[HSE06] ordered Ga0.125Al0.875N in Cm, #8: calculated E_gap = 5.24 eV
[r2SCAN] InMg2Pt3 (151) in Cmmm, #65: γ_surf = 1.36 J/m^2
[r2SCAN] La2Cd2Zn15 in R-3m, (01-12) surface: electron work function = 3.81 eV
[an optimally tuned hybrid with spin-orbit coupling] B4La2O9 in P-1, #2: calculated E_gap = 8.12 eV